When K₂AuCoO₄ (space group Amm2) is calculated with HISS, the largest local magnetic moment (spin contribution) is 1.782 μB.